Calculated properties

Formula & System & Method & Remark & Φ$_{coated}$ − Φ$_{uncoated}$ [eV] \\
\hline
bare Cu(111) & ordered monolayer of the sulfonic acid C10H5F17O3S (R-SO3H → RSO3* + ½ H2, R = 1H,1H,2H,2H-perfluorodecyl), 3.04 molecules per nm², 1 per cell & rev-vdW-DF2 & this kind of calculation missed its lab check; such changes were mostly too negative & -0.01 \\